DFT results

Compound & Symmetry & Case & Theory & Remark & Principal ¹¹⁵In hyperfine coupling constant of smallest magnitude [MHz] & Indium-115 hyperfine tensor eigenvalue with the second-largest absolute value [MHz] & ¹¹⁵In hyperfine A-tensor eigenvalue with the largest absolute value [MHz] \\
\hline
bixbyite In$_2$O$_3$ & Ia$\bar{3}$, no. 206 & point defect Li$_{\mathrm{In}}$, charge -1, spin 1/2, on the In site with 6 O at a mean 2.19 Å, about C1 symmetry, nucleus: In with 6 O at 2.13 to 2.26 Å, 2.26 Å from the atom with the most spin & DFT-HSE06 & this charge is never the stable one; the isotropic part lacks core polarization & -63.9 & -66.4 & -72.4 \\